Computed values

Formula; Space group; System; Functional; Remark; Magnetic moment [μB/atom]
Co2AgAl2; I4/mmm, tetragonal; -; DFT (r2SCAN); -; 0.54
Co5CuAl6; Cmmm; (010) surface, 18.2 Å film; DFT-PBEsol; -; 0.01
Pu2Pt; Pnma, orthorhombic; -; hybrid DFT (HSE06); -; 3.83
RuRhCo2Ni; Cm; -; DFT-PBEsol; -; 0.52
Fe4Co3(001); I4/mmm, tetragonal; thickness t = 9.8 Å; DFT-PBEsol; -; 2.39
CrMnIrSi; -; (110)-cut slab, around 8 angstroms thick, outermost chromium swapped out for titanium; SOGGA; doubtful; 0.56
V4CoRu3; Im-3m, cubic; -; r2SCAN+rVV10; -; 0.52
Co2PtNi; I4/mmm, tetragonal; -; hybrid DFT (HSE06); -; 1.31